DFT results

TaW2N3 (P-6m2, No. 187), C_N (next to 6 W), 1 of 12 replaced
functional: PBE
lattice constant a: 2.910 Å
cell parameter along the c axis: 8.651 Å
mean dopant–neighbour distance over the 6 closest atoms: 2.181 Å
lattice volume change on a per-atom basis: 0.129 %